DFT results

Ag [Fm-3m, cubic], free-standing (111) nanofilm (thickness 4.98 nm), 21 atomic layers, 300 K, current along [1-21] by RPBE on rescaled r²SCAN geometries (remark: not checked against measurements) => Sharvin conductance per unit width with E_F shifted by -0.2 eV 52.2 G₀/nm, Sharvin conductance per unit width with E_F shifted by -0.1 eV 52.7 G₀/nm, Sharvin conductance per unit width with E_F shifted by +0.1 eV 53.2 G₀/nm, Sharvin conductance per unit width with E_F shifted by +0.2 eV 53.5 G₀/nm
Mo [Im-3m, cubic], free-standing (100) nanofilm (thickness 3.94 nm), 25 atomic layers, 300 K, current along [001] by r²SCAN (remark: not checked against measurements) => Sharvin conductance per unit width with E_F shifted by -0.2 eV 41.1 G₀/nm, Sharvin conductance per unit width with E_F shifted by -0.1 eV 42.4 G₀/nm, Sharvin conductance per unit width with E_F shifted by +0.1 eV 41.2 G₀/nm, Sharvin conductance per unit width with E_F shifted by +0.2 eV 43.6 G₀/nm
Pt [Fm-3m, cubic], free-standing (110) nanofilm (thickness 1.8 nm), 13 atomic layers, 300 K, current along [1-10] by PBEsol + non-self-consistent spin-orbit coupling (remark: not checked against measurements) => ballistic conductance per unit width 31.2 G₀/nm, area-normalized ballistic conductance 1.34 ×10¹⁵ S/m², specific ballistic conductance (G/A) divided by its bulk value 0.763, conductivity normalised by its bulk value at the same constant τ 0.569
NiSi [Pnma, orthorhombic], free-standing (001) nanofilm (thickness 0.84 nm), 12 atomic layers, both faces Si-terminated and cut 0.59 Å above the next Ni layer, 300 K, current along [100] by RPBE on rescaled r²SCAN geometries (remark: not checked against measurements; a slightly lower magnetic state may exist) => Sharvin conductance per unit width with E_F shifted by -0.2 eV 4.59 G₀/nm, Sharvin conductance per unit width with E_F shifted by -0.1 eV 4.75 G₀/nm, Sharvin conductance per unit width with E_F shifted by +0.1 eV 5.74 G₀/nm, Sharvin conductance per unit width with E_F shifted by +0.2 eV 6.46 G₀/nm
Al2Cu [I4/mcm, tetragonal], free-standing (110) nanofilm (thickness 0.99 nm), 9 atomic layers, both faces Al-terminated and cut 1.35 Å above the next Al layer, with 4.9 O atoms/nm² adsorbed in an ordered layer on the top face, 300 K, current along [001] by RPBE on rescaled r²SCAN geometries (remark: not checked against measurements) => Sharvin conductance per unit width with E_F shifted by -0.2 eV 7.21 G₀/nm, Sharvin conductance per unit width with E_F shifted by -0.1 eV 7.28 G₀/nm, Sharvin conductance per unit width with E_F shifted by +0.1 eV 7.04 G₀/nm, Sharvin conductance per unit width with E_F shifted by +0.2 eV 6.12 G₀/nm
AsNb [I41md, tetragonal], free-standing (001) nanofilm (thickness 2.36 nm), 16 atomic layers, unlike faces with the top one Nb-terminated, 300 K, current along the more conductive in-plane <100> axis by RPBE on rescaled r²SCAN geometries (remark: not checked against measurements) => ballistic conductance per unit width 6.81 G₀/nm, area-normalized ballistic conductance 0.222 ×10¹⁵ S/m², specific ballistic conductance (G/A) divided by its bulk value 4.15, conductivity normalised by its bulk value at the same constant τ 3.01, majority-spin fraction of the ballistic conductance 51 %
AlCo [Pm-3m, cubic], free-standing (111) nanofilm (thickness 0.73 nm), 9 atomic layers, both faces Al-terminated, 300 K, current along [10-1] by RPBE on rescaled PBEsol geometries (remark: not checked against measurements) => Sharvin conductance per unit width with E_F shifted by -0.2 eV 7.91 G₀/nm, Sharvin conductance per unit width with E_F shifted by -0.1 eV 7.68 G₀/nm, Sharvin conductance per unit width with E_F shifted by +0.1 eV 6.29 G₀/nm, Sharvin conductance per unit width with E_F shifted by +0.2 eV 5.70 G₀/nm
Rh [Fm-3m, cubic], free-standing (100) nanofilm (thickness 0.76 nm), 4 atomic layers, 300 K, current along [011] by RPBE on rescaled r²SCAN geometries (remark: not checked against measurements; functionals differ widely on its moments) => ballistic conductance per unit width 20.0 G₀/nm, area-normalized ballistic conductance 2.01 ×10¹⁵ S/m², specific ballistic conductance (G/A) divided by its bulk value 0.889, conductivity normalised by its bulk value at the same constant τ 0.619, majority-spin fraction of the ballistic conductance 42 %